1. free-standing (100) slab of polar orthorhombic (Pca21) HfO2 with 6 cation layers, 2 Gd_Hf (top cation layer) + 1 V_O per 1×2 cell, cell area 51 Å², clean slab, polar axis ∥ [001]: r²SCAN+rVV10 (remark: this method missed its lab check; the doped film is only metastable; the doped film is only metastable with the dopants in the middle) segregation energy referenced to dopants in the middle of the film (negative when segregation is favored) -0.782 eV per Gd
2. freestanding (-111)-oriented monoclinic ZrO2 (P21/c) thin film with a thickness of 6 cation layers, bare, defects per 44 Å²: 2 Gd on Zr and 1 V_O, dopant position: cation layer 1 (surface): r²SCAN+rVV10 (remark: this method missed its lab check) segregation energy referenced to dopants in the middle of the film (negative when segregation is favored) -1.038 eV per Gd